First-principles data

compound	symmetry	case	method	remark	double donor level (+1/+2) above E<sub>v</sub> [eV]	double donor level (+1/+2) below E<sub>c</sub> [eV]
HfO<sub>2</sub>	Pca2<sub>1</sub>	Ti<sub>Hf</sub>, spin magnetic moments of 2 and 1 μB in charge states +2 and +1, respectively	HSE	the same atoms are lower as another defect; the host itself traps this carrier about as well	0.43	5.66